First-principles data

- Co3Ni5Si3Ge [No. 6], [001]–[100] shear strain: +3.38%: PET-OMat-S (machine-learned potential) strain energy E_s 2.553 meV atom⁻¹, shear stress component 2.148 GPa
- Ge2N2O [No. 44], -1.5% uniaxial strain parallel to [010]: PET-MAD-S 1.6 (machine-learned potential) strain energy E_s 1.553 meV atom⁻¹, longitudinal stress in uniaxial tension (+) or compression (−) -2.408 GPa